3C-AlN, 3 GPa / HSE / calculated band gap E<sub>g</sub> 4.58 eV [measured: AlN (zinc blende, F-43m) at ambient pressure: band gap = 5.34 eV (indirect)]
CrMoN<sub>2</sub> (P3m1) / SevenNet-0 (machine-learned potential) (remark: without LO-TO splitting) / top zone-centre optical mode 633 cm^-1